1. SnP3 (space group R-3m), +4.5% uniaxial strain along [0001]: GGA-PBEsol density of states within about 0.2 eV of the Fermi energy 0.229 states/eV per atom, energy relative to the unstrained structure 3.975 meV per atom, uniaxial stress (+ tensile, − compressive) 1.469 GPa
2. GaAl3N4 (space group Cm), Cm ordering, 42% unlike pairs: r2SCAN+D3(BJ) (remark: doubtful: it includes the strain energy of another functional's geometry) ΔE relative to the Pm configuration 0.971 meV per atom